Computed values

HCl on the Si-terminated (111) surface of NiSi₂ precovered with 7.8 H/nm² (1.15 nm² cell) was studied in rev-vdW-DF2, where its chlorine–hydrogen bond length in the adsorbate equals 1.30 Å.